TaSn₃S₇Se [P3m1], Nb-for-Ta substitution, 1 of 4 replaced by TM (remark: doubtful: it includes the strain energy of another functional's geometry) -> substitution energy -0.11 eV
kesterite copper zinc germanium sulfide [I4̄], Ca-for-Zn substitution, 1 of 5 replaced by r2SCAN -> substitution energy -1.81 eV
ordered In₀.₅Ga₀.₅P₀.₅Sb₀.₅ [Cm], Al-for-In substitution (next to 1 P and 3 Sb), 1 of 9 replaced by SCAN+rVV10 (remark: doubtful: it includes the strain energy of another functional's geometry) -> substitution energy -0.45 eV
ZrPtSe₄ (zirconium platinum selenide) [C2/m], I-for-Se substitution (next to 3 Pt), 1 of 24 replaced by r2SCAN (remark: doubtful: it includes the strain energy of another functional's geometry) -> substitution energy 0.92 eV
AlBNP [R3m], Cd-for-Al substitution, 1 of 13 replaced by r²SCAN+D3(BJ) (remark: doubtful) -> substitution energy 3.19 eV
Sc-Ga-Al compound ScGaAl [P6̄m2], W-for-Sc substitution, 1 of 12 replaced by SOGGA (remark: doubtful) -> substitution energy 2.94 eV
V-Cr-Ir compound VCrIr₆ [P6̄m2], Pd-for-Ir substitution (site 2 of 2), 1 of 18 replaced by HSE06 -> substitution energy 0.89 eV
TiSn₃S₄Te₄ [Cm], I-for-Te substitution (site 1 of 3), 1 of 8 replaced by r2SCAN -> substitution energy -0.72 eV
Mg-Pd-Cu compound MgPd₂Cu [P4/mmm], Pt-for-Pd substitution, 1 of 16 replaced by PET-OMat-S (machine-learned potential) -> substitution energy -0.13 eV
La12AgAl3 [P4/mmm], Ga substituting for Al (site 2 of 2), 1 in 6 by HSE06 -> substitution energy -0.27 eV
HP2-silicon disulfide, Te-for-Si substitution (site 2 of 3), 1 of 12 replaced by BLYP+D3 (remark: doubtful: it includes the strain energy of another functional's geometry) -> substitution energy 3.64 eV
La-Rh-Pd-Ga compound LaRhPdGa₂ [I4̄m2], Au-for-Pd substitution, 1 of 5 replaced by HSE06 -> substitution energy 0.92 eV
Ni₂AgTe₃ (nickel silver telluride) [P3̄m1], I-for-Te substitution, 1 of 18 replaced by PBEsol -> substitution energy -0.03 eV
Y-Ga-Al compound YGaAl₂ [P4/mmm], Tl-for-Al substitution, 1 of 16 replaced by r2SCAN -> substitution energy 0.54 eV
ordered Ge₂.₅Si₁.₅C₃ [Cm], Sb-for-Ge substitution (site 4 of 5), 1 of 15 replaced by HSE06 (remark: doubtful: it includes the strain energy of another functional's geometry) -> substitution energy 2.34 eV
Y-Pd-Al compound YPdAl₅ [P4/mmm], In-for-Pd substitution, 1 of 4 replaced by PET-OMAD-S (machine-learned potential) -> substitution energy 3.91 eV
Y2Sc2CSb2 [I4/mmm], Ge substituting for Sb, 1 in 10 by PET-OMat-S (machine-learned potential) -> substitution energy 0.26 eV
Y9In3O2 [P-3m1], Pb substituting for In (site 1 of 2), 1 in 6 by PBEsol -> substitution energy 0.11 eV
Ag₂BiInS₄ (silver bismuth indium sulfide) [Pmn2₁], Si-for-In substitution, 1 of 4 replaced by r²SCAN+rVV10 (remark: doubtful: it includes the strain energy of another functional's geometry) -> substitution energy 0.32 eV
Y₅Sb₃ (yttrium antimonide) [P6₃/mcm], In-for-Sb substitution, 1 of 12 replaced by r²SCAN+SOC (remark: doubtful: it includes the strain energy of another functional's geometry) -> substitution energy 1.28 eV
Sr₂Zn₄In₃Ge (strontium zinc indium germanide) [C222], Tl-for-In substitution (4-fold site), 1 of 9 replaced by PET-MAD-S 1.6 (machine-learned potential) -> substitution energy 0.39 eV
Ba₂SrCl₆ (barium strontium chloride) [P6̄2m], S-for-Cl substitution (12-fold site), 1 of 36 replaced by AM05 (remark: doubtful: it includes the strain energy of another functional's geometry) -> substitution energy 3.48 eV
ordered CdS₀.₂Te₀.₈ [Cm], Se-for-Te substitution (site 4 of 4), 1 of 12 replaced by mBEEF (remark: doubtful: it includes the strain energy of another functional's geometry) -> substitution energy -0.24 eV
Zr₆CI₁₂ [R3̄], Te-for-I substitution (3-fold site), 1 of 24 replaced by PBEsol -> substitution energy 0.50 eV
Ag-Cu compound AgCu₇ [Cmmm], Li-for-Ag substitution, 1 of 4 replaced by PBEsol -> substitution energy -0.41 eV
Sc₂Ir₃Rh₃B₄ (scandium iridium rhodium boride) [P2/m], Fe-for-Rh substitution (site 1 of 3), 1 of 6 replaced by MACE-MPA-0 (machine-learned potential) -> substitution energy 0.84 eV
ScRuGa3 [Pm-3m], Zn substituting for Ga (14-fold site), 1 in 18 by LDA (remark: doubtful: it includes the strain energy of another functional's geometry) -> substitution energy 0.26 eV
InAl₅As₂Sb₄ [P3m1], Sn-for-Sb substitution (site 3 of 4), 1 of 12 replaced by r²SCAN-L (remark: doubtful: it includes the strain energy of another functional's geometry) -> substitution energy 1.13 eV
chalcopyrite copper gallium telluride, Pb-for-Ga substitution, 1 of 8 replaced by LDA (remark: doubtful: it includes the strain energy of another functional's geometry) -> substitution energy 1.22 eV
ordered SnS₁.₂₅Se₀.₂₅Te₀.₅ [Pm], Cl-for-S substitution (site 5 of 5), 1 of 10 replaced by rVV10 -> substitution energy -0.66 eV
HfWSi [Pnma], Bi substituting for Si, 1 in 8 by LDA (remark: doubtful: it includes the strain energy of another functional's geometry) -> substitution energy 4.03 eV
cubic zirconium vanadate [Pa3̄], Sb-for-Zr substitution, 1 of 4 replaced by r2SCAN -> substitution energy 7.73 eV